Calculated properties

## gas-phase reaction ZrF4 + H2S → ZrF3(SH) + HF
ωB97M-V//PBE0-D3(BJ) results
remark: not checked against measurements; the saddle lies below the separated products; the barrier from the reactants' complex may be much higher
enthalpy of activation at 298 K (one step, relative to separated reactants): 54.9 kJ/mol
one-step free-energy barrier at T = 298 K and p = 1 bar, measured from the isolated reactants: 94 kJ/mol
one-step free-energy barrier at T = 500 K and p = 1 bar, measured from the isolated reactants: 122 kJ/mol
one-step free-energy barrier at T = 700 K and p = 1 bar, measured from the isolated reactants: 149 kJ/mol

## H2O2-mediated Si–Si oxidation in water at the SiF2-Si edge unit of a Si(100) cluster model (ten-atom Si cage, dangling bonds saturated with hydrogen), reactants plus 3 explicit H2O, etchant conc. 1 M, multistep oxidative route
PBE0-D3(BJ)/SMD//B3LYP-D4 results
remark: this method missed its lab check; the change with temperature is unreliable
decadic logarithm of the Eyring–Polanyi rate per bond in s⁻¹ at 80 °C with etchant at 1 mol dm⁻³: 4.0

## Rh2Si [Pnma], Si excess of 0.2 at.%
PBEsol + transition-state theory with r2SCAN vibrations results
remark: the same calculation in r2SCAN missed its lab check on diffusion in compounds; a lower path may exist
-d ln D/d(1/k_BT) at 300 °C, D being the net-transport (not tracer) diffusivity of Rh along b: 1.68 eV
log10 D_Rh (cm²/s) at 100 °C, ∥ b, net transport, not tracer: -25.8
log10 D_Rh (cm²/s) at 300 °C, ∥ b, net transport, not tracer: -18.0
log10 D_Rh (cm²/s) at 400 °C, ∥ b, net transport, not tracer: -15.8

## the gas-phase dissociative ionization e⁻ + AsO2(OH) → AsO(OH)⁺ + O + 2 e⁻
B2GP-PLYP-D3(BJ)//ωB97X-D3(BJ) results
remark: not checked against measurements
reaction threshold energy from thermochemistry at 0 K: 13.47 eV

## gas-phase dissociative electron attachment e⁻ + SiH(NMe2)3 → SiH(NMe2)2 + NMe2⁻
ωB97M-V//ωB97X-D3(BJ) results
remark: not checked against measurements
reaction threshold energy from thermochemistry at 0 K: 3.73 eV

## GaAs(110), with one OH on each top Ga and one H on each top As, etch step *AsH + HF(g) → F (on 1 Ga) + *AsH-H (HF splitting its H-F bond), in-plane supercell area: 1.35 nm2
transition-state theory on RPBE//r2SCAN+rVV10 results
remark: not checked against measurements; a higher saddle may lie on the way; the surface is metastable, as it has a lower form
log10 of the reaction rate per free site (s⁻¹) from the gas at 1 Torr and 250 °C: -11.2
log10 of the reaction rate per free site (s⁻¹) from the gas at 1 Torr and 600 °C: -5.9
log10 of the surface reaction rate constant in s⁻¹ at 25 °C, from the adsorbed state: -18.9
log10 of the surface reaction rate constant in s⁻¹ at 250 °C, from the adsorbed state: -5.6
log10 of the surface reaction rate constant in s⁻¹ at 600 °C, from the adsorbed state: 1.5

## interstitial H in loosely packed, low-density amorphous InGaZnO4 (4.75 g/cm³), sample #8 (168 atoms), Fermi level at the CBM, relative to ½H2
DFT (r2SCAN) results
remark: a learned potential made the glass; not checked against measurements
formation energy E^f[X^q] of the lowest-energy site, q = +1: -1.44 eV
ΔE_f(q = -1) at the lowest-energy site, with q = -1 limited to the hydride: 0.35 eV

## polar orthorhombic (Pca21) HfO2 with Mg on 3.12% of the cation sites and compensating vacancies on 1.56% of the O sites, (111) film at +3% biaxial strain, one quasi-random Hf31MgO63 cell, lowest unconstrained path found for polarization reversal in 32 formula units
DFT (r2SCAN) results
remark: not checked against measurements
transition-state energy for polarization switching, relative to the initial polar state: 18.6 meV per formula unit

## random diamond-cubic Si0.917Sn0.083 alloy
DFT (r2SCAN) results
mean Bader charge of Si: -0.01 e
mean Bader charge of Sn: 0.16 e

## gas-phase dissociation Ti(CF3)(OMe)3 → Ti(CF3)(OMe)2 + OCH3
r2SCAN-D4//ωB97X-D3(BJ) results
remark: not checked against measurements
BDE at 0 K: 4.20 eV

## SiH4 adsorbed on α-quartz SiO2(10-10) with 7.6 vicinal silanols per nm², not dissociated, surface concentration 0.76E14 cm-2
RPA+rSE@PBEsol//r2SCAN+rVV10 results
remark: not checked against measurements
E_ads (negative for stable adsorption): -0.20 eV

## a shorted capacitor of polar (Pca21) Hf0.5Zr0.5O2 (001) between W(110) electrodes, 8 cation planes thick, ordered alloy, at -2% biaxial strain, bcc W strained to fit the film, abrupt single-domain model, polarization counted from cubic fluorite, planes counted from the interface that the polarization points away from
r2SCAN+rVV10 results
remark: not checked against measurements
mean net Bader charge on the cations of cation layer 7: 2.66 e
mean net Bader charge on the cations of cation layer 8: 2.27 e